DFT results

According to PBE, GeSi2N4 (Cc, no. 9) (ε_[010] = -0.5%, uniaxial) (remark: doubtful) has a directionally averaged hole effective mass (harmonic mean) of 1.450 mₑ.